DFT results

crystal & space group & method & remark & ΔH$_{mix}$ relative to CdSe (P63mc) and CdO (P63mc) [meV atom⁻¹] \\
\hline
Cd$_{4}$SeO$_{3}$ & Cm, No. 8 & DFT-PBEsol & doubtful: the cell and its end members may not have kept one structure & 72.63 \\